| formula | symmetry | theory | mean atomic volume [Å^3/atom] |
|---|---|---|---|
| Ta5Mo3 | C2/m, #12 | EAM (force field) | 17.0 |
| Mg3Tl2Ga3 | C2/m, #12 | MACE-MPA-0 (machine-learned potential) | 22.5 |